Calculated properties

At the HSE06 level, Cr3Si-type V3Ge (uniaxial strain ε = +0.5% along [110]) shows a computed band gap of 0.0 eV. As measured, unstrained V3Ge (A15, Pm-3n) has a band gap of 0 eV (a metal, no gap).

At the HISS+SOC level, AgPt4Ca2Sb3 [P-4m2] shows a computed band gap of 0.0 eV.

At the HSE06 level, ordered In0.25Ga0.25Al0.5Sb [P222] shows a computed band gap of 0.0 eV.

According to HSE06, InGa2NAs2 [P3m1] has a computed band gap of 0.0 eV.

According to PBEsol, Zr2CoGe [P21/m] (+1% biaxial strain in the (010) plane, other dimensions held) has a computed band gap of 0.0 eV.

According to HSE06+D3(BJ), C6H4ClBi3 [P-1] has a computed band gap of 0.6 eV.

At the r²SCAN+rVV10 level, a 2D sheet of ordered Sn0.5Ge0.5Bi2Se4 (both in-plane lattice constants changed by +1%) (remark: doubtful: the gap is so narrow that the bands may be crossed or inverted) shows a computed band gap of 0.0 eV.

At the HSE06 level, CuNb6AsP [P-6] (biaxially strained by -1.2% in the (0001) plane) shows a computed band gap of 0.0 eV.

According to r2SCAN, AuCuSc4Hf2 [Pmmm] has a computed band gap of 0.0 eV.

According to r²SCAN+D3(BJ), LuYCl2Br4 [C2] ((001) plane strained biaxially by +1.5%, remaining dimensions unchanged) has a computed band gap of 4.5 eV.

At the r²SCAN+D3(BJ) level, γ-SeO2 shows a computed band gap of 4.0 eV.

According to r²SCAN+rVV10, Al2In4N3Sb3 [P3m1] (pressure: 0.5 GPa) has a computed band gap of 0.0 eV.

At the HSE12 level, Hf2Se3 [C2/m] (on the lattice of Hf2S3) shows a computed band gap of 0.0 eV.

According to r²SCAN+rVV10, Bi3As5Te6 [Pm] (biaxially strained by -2% in the (001) plane) has a computed band gap of 0.0 eV.

According to PBEsol+DMFT, CoIr9Ru2 [P4/mmm] (pressure: 4.5 GPa) has a computed band gap of 0.0 eV.

At the LDA level, VMo2TaSe8 [P3m1] (+1.5% uniaxial strain along [11-20]) shows a computed band gap of 0.0 eV.

According to HSE12s, Ni2Li [Pnma] (in the MgNi2 lattice) has a computed band gap of 0.0 eV.

At the HSE06+D3(BJ) level, C4H4I2HgN2 [C2/c] (in the C4H4Br2HgN2 lattice) shows a computed band gap of 1.9 eV.

According to PBEsol+DMFT, Fe3CoNi2 [C2/m] has a computed band gap of 0.0 eV.

At the PBEsol level, HfAl8 [I4/mmm] shows a computed band gap of 0.0 eV.

According to HSE06, Mn8CrVTa6 [I4/mmm] has a computed band gap of 0.0 eV.

At the HSE06 level, Nb2ScLaSi2 [Ima2] shows a computed band gap of 0.0 eV.

According to mBJ, tetragonal CHN has a computed band gap of 8.0 eV.

At the PBEsol level, PtCo3Fe2 [P-3m1] (+2.4% strain along the [0001] axis, no transverse cell relaxation) shows a computed band gap of 0.0 eV.